DFT results

crystal; space group; system; theory; remark; principal ¹⁷O hyperfine value (smallest in size) [MHz]; principal ¹⁷O hyperfine value (middle in size) [MHz]; principal ¹⁷O hyperfine value (largest in size) [MHz]; core-polarization part of the isotropic ¹⁷O hyperfine coupling [MHz]
α-Al2O3; R-3c; Mg on Al's site next to N on O's site, charge +1, spin 1/2, about C1 symmetry, nucleus: O with 4 Al at 1.83 to 2.00 Å, 2.44 Å from the atom with the most spin; HSE06; -; 0.86; 0.89; -22.1; 5.96
alpha-quartz SiO2; P3221; S on O's site next to Sn on Si's site, charge -1, spin 1/2, about C1 symmetry, nucleus: O with 2 Si at 1.60 to 1.62 Å, 4.34 Å from the atom with the most spin; HSE06; -; -4.08; -4.20; -7.90; 0.85
MgO; Fm-3m; B on Mg's site next to Ti on Mg's site, charge +1, spin 1, about C1 symmetry, nucleus: O with 5 Mg at 2.05 to 2.13 Å and 1 Ti at 2.20 Å, 2.2 Å from the atom with the most spin; HSE06; -; 0.01; -0.67; 3.82; 1.17
HfZrO4; Pc; Pt on Hf's site, polar orthorhombic phase, Hf and Zr in alternate (001) planes, charge -1, spin 1/2, about C1 symmetry, nucleus: O with 1 Pt at 2.07 Å, 1 Hf at 2.17 Å and 2 Zr at 2.18 to 2.27 Å, 2.07 Å from the atom with the most spin; HSE06; -; -8.42; -8.60; -17.9; 1.85
HfO2; Pca21; F on O's site next to Ti on Hf's site, charge +2, spin 1/2, on the O site with 3 Hf at a mean 2.10 Å, about C1 symmetry, nucleus: O with 1 Ti at 2.10 Å, 2 Hf at 2.16 to 2.33 Å and 1 O at 2.23 Å, with the most spin; HSE06; the electron may be partly the host's own; 30.2; 31.9; -249; 81.2
indium gallium zinc oxide; P2/m; substitutional vanadium on the Ga site, Ga and Zn ordered in rows, charge 0, spin 1, about Cs symmetry, nucleus: O with 1 Ga at 1.88 Å, 1 V at 1.93 Å and 1 Zn at 2.00 Å, 1.93 Å from the atom with the most spin, mean of 2 alike; HSE06; -; -1.44; 4.73; 6.07; 0.43
β-Ga2O3; C2/m; In on Ga's site next to interstitial O, charge -1, spin 1/2, on the Ga site with 6 O at a mean 2.00 Å, about C1 symmetry, nucleus: O with 2 Ga at 1.85 to 1.86 Å and 1 In at 2.11 Å, 2.16 Å from the atom with the most spin; HSE06; this charge is never the stable one; -6.68; -6.76; -111; 29.4
alpha-quartz germanium oxide; -; N-Y pair (N_O–Y_Ge), charge 0, spin 1, about C1 symmetry, nucleus: O with 2 Ge at 1.73 to 1.74 Å, 2.78 Å from the atom with the most spin; HSE06; -; -3.15; -4.18; -7.70; 0.97
monoclinic zirconium oxide; -; Ga-F pair (Ga_Zr–F_i), charge -1, spin 1/2, about C1 symmetry, nucleus: O with 3 Zr at 2.06 to 2.14 Å, 2.49 Å from the atom with the most spin; HSE06; this charge is never the stable one; -0.77; -0.92; -19.3; 4.93
rutile SnO2; P42/mnm; N on O's site next to Zn on Sn's site, charge -2, spin 1/2, about C2v symmetry, nucleus: O with 2 Sn at 1.98 to 2.00 Å and 1 Zn at 2.14 Å, 2.95 Å from the atom with the most spin, mean of 4 alike; HSE06; -; 0.39; 0.45; -3.48; 0.79
bixbyite yttrium(III) oxide; -; Zr-Zr pair (Zr_Y–Zr_Y), charge -1, spin 1/2, on the Y site with 6 O at a mean 2.28 Å and the Y site with 6 O at a mean 2.28 Å, about C1 symmetry, nucleus: O with 2 Zr at 2.16 to 2.33 Å and 2 Y at 2.27 to 2.30 Å, 2.16 Å from the atom with the most spin; HSE06; -; -2.59; -2.89; -13.4; 1.70
B4 zinc monoxide; -; substitutional Te on the O site (Te_O), charge +1, spin 1/2, about C1 symmetry, nucleus: O with 4 Zn at 1.95 to 2.01 Å, 3.18 Å from the atom with the most spin; HSE06; -; -13.8; -13.9; -56.5; 12.1
hexagonal La2O3; P-3m1; Y on La's site next to Zr on La's site, charge 0, spin 1/2, about Cs symmetry, nucleus: O with 1 Zr at 2.12 Å, 1 Y at 2.25 Å and 2 La at 2.43 Å, 2.12 Å from the atom with the most spin; HSE06; this charge is never the stable one; 0.53; 0.62; -13.0; 3.21
ZrSiO4; I41/amd; F on O's site next to La on Zr's site, charge -1, spin 1/2, about Cs symmetry, nucleus: O with 1 Si at 1.60 Å, 1 Zr at 2.19 Å and 1 La at 2.32 Å, 2.19 Å from the atom with the most spin; HSE06; this charge is never the stable one; 1.10; 2.78; 2.97; -0.23
HfSiO4; I41/amd; N on O's site next to Y on Hf's site, charge 0, spin 1, about Cs symmetry, nucleus: O with 1 Si at 1.62 Å, 1 Hf at 2.18 Å and 1 Y at 2.25 Å, 2.67 Å from the atom with the most spin; HSE06; -; -2.82; -3.37; -7.76; 1.20
anatase titanium(IV) oxide; -; Al-Y pair (Al_Ti–Y_Ti), charge -1, spin 1/2, about Cs symmetry, nucleus: O with 1 Al at 1.89 Å and 2 Ti at 1.89 to 1.99 Å, 2.64 Å from the atom with the most spin, mean of 2 alike; HSE06; this charge is never the stable one; -3.43; -3.52; -20.3; 4.48